Calculated properties

## romarchite (tin(II) oxide), Ti interstitial (Tiᵢ)
DD-RSH-CAM results
remark: a lower state may be missing; a further charge may be stable; this method missed its lab check
highest stable charge: 2 e
lowest stable charge: 0.00 e